Simulation summary

crystal & space group & system & theory & remark & result \\
\hline
SrCa$_2$Ga$_4$ & Immm & ε$_{biax}$ = +3.6% in the (001) plane & r2SCAN & - & volume 27.4 Å3/atom \\
HgZn$_2$Te$_3$ & C2 & - & r2SCAN & doubtful & hole eff. mass (directional harmonic avg.) 0.380 m_e \\